α-Al2O3 (space group R-3c), C on O's site next to Y on Al's site, in its lowest form at each charge by HSE (remark: not checked against measurements) → relaxation volume ΔV_rel of the -1 charge state, Fermi energy at the valence band edge 20.1 Å3, relaxation volume ΔV_rel of the -1 charge state, Fermi energy at the conduction band edge 11.9 Å3